compound, symmetry, theory, result
tetragonal GeSi2As4, "I-42m, #121", r2SCAN, density of states effective mass for electrons 0.29 m_0; effective density of states for electrons at room temperature 3.8e+18 per cm³; energy difference between the first and second conduction bands 0.25 eV; effective mass of holes 0.26 m_0; density-of-states mass md* for holes 0.95 m_0; valence-band effective DOS at room temperature 2.3e+19 per cm³
monoclinic LiCu(SO4)(OH), "P21/m, #11", r2SCAN, density of states effective mass for electrons 17 m_0; effective density of states for electrons at room temperature 1.8e+21 per cm³; energy distance to the next-lowest conduction band with the same spin orientation 0.00 eV; energy separation to the opposite-spin conduction band minimum 3.32 eV; effective mass of holes 5.7 m_0; density-of-states mass md* for holes 8.8 m_0
CsK5I6, C2/m, r²SCAN+rVV10, density of states effective mass for electrons 0.34 m_0; effective density of states for electrons at room temperature 5e+18 per cm³; energy difference between the first and second conduction bands 1.25 eV; effective mass of holes 2.5 m_0; density-of-states mass md* for holes 3.3 m_0; valence-band effective DOS at room temperature 1.5e+20 per cm³
monoclinic CaH2Cl6, "C2/c, #15", r²SCAN+rVV10, density of states effective mass for electrons 16 m_0; effective density of states for electrons at room temperature 1.6e+21 per cm³; energy difference between the first and second conduction bands 0.00 eV; density-of-states mass md* for holes 32 m_0; valence-band effective DOS at room temperature 4.6e+21 per cm³; splitting of the top two valence bands 0.00 eV
triclinic BaSiTe3, "P-1, #2", r²SCAN+rVV10, density of states effective mass for electrons 1.7 m_0; effective density of states for electrons at room temperature 5.7e+19 per cm³; energy difference between the first and second conduction bands 0.31 eV; effective mass of holes 0.71 m_0; density-of-states mass md* for holes 1.8 m_0; valence-band effective DOS at room temperature 6e+19 per cm³
Ba2VSe3F2, Pnma, r2SCAN, density of states effective mass for electrons 11 m_0; effective density of states for electrons at room temperature 9.1e+20 per cm³; energy distance to the next-lowest conduction band with the same spin orientation 0.00 eV; energy separation to the opposite-spin conduction band minimum 0.76 eV; effective mass of holes 17 m_0; density-of-states mass md* for holes 8.3 m_0
trigonal SnTaNbO6, "P-31c, #163", r2SCAN, density of states effective mass for electrons 2.5 m_0; effective density of states for electrons at room temperature 9.7e+19 per cm³; energy difference between the first and second conduction bands 0.11 eV; effective mass of holes 0.63 m_0; density-of-states mass md* for holes 0.62 m_0; valence-band effective DOS at room temperature 1.2e+19 per cm³
monoclinic C14H15BrN2O, "P21, #4", r²SCAN+rVV10, density of states effective mass for electrons 11 m_0; effective density of states for electrons at room temperature 8.8e+20 per cm³; energy difference between the first and second conduction bands 0.00 eV; effective mass of holes 8.3 m_0; density-of-states mass md* for holes 8.8 m_0; valence-band effective DOS at room temperature 6.5e+20 per cm³